Q: What does HISS give for a N-on-O substitution in A-type La2O3 (net spin 0 μB at charge +5 and 1 μB at charge +4) (remark: an unsure charge correction; such values missed their lab check)?
A: The emission width at 0 K (electron capture at charge +5) is 0.55 eV.